DFT results

crystal	symmetry	system	theory	remark	result
Hf5Te4	I4/m	platinum incorporated on the hafnium sublattice (12-fold site), dopant: Pt, 10%	HSE06 hybrid DFT	-	near-Fermi-level density of states (DOS, window half-width ≈ 0.4 eV) 0.440 states/eV per atom
Mn3Sn2	R-3m	-	PBEsol+SOC	not the ground state	magnetic moment 0.80 μ_B/atom